With r2SCAN meta-GGA, we obtain for HfTi2N2 in Cmmm an energy of formation of -1.46 eV per atom.
Calculations on orthorhombic K<sub>2</sub>SiP<sub>2</sub> in Ibam, No. 72 with an independent-particle absorption spectrum (r2SCAN+rVV10, shifted to HSE06's gap) yield a birefringence at 589 nm of 0.408, a refractive index at 589 nm of 2.52 and a computed height of the onset of absorption above the band gap of 0.60 eV.